c-boron arsenide, Nb atom occupying a B lattice site; DD-RSH-CAM (remark: less sure for a partly filled d or f shell); (+/0) level relative to the valence band maximum: 0.67 eV; donor ionization energy (+/0): 1.12 eV; acceptor ionization energy (0/−): 1.18 eV; (0/−) level's depth below the conduction band minimum: 0.61 eV
zinc-blende ZnS, Cu atom occupying a Zn lattice site; HSE06 hybrid DFT (remark: less sure for a partly filled d or f shell; the host's gap may be too narrow; this method missed its lab check); acceptor ionization energy (0/−): 1.08 eV; (0/−) level's depth below the conduction band minimum: 2.30 eV [measured: ZnS (zinc blende, F-43m): defect level above the valence band 1.2 eV (for Cu, acceptor)]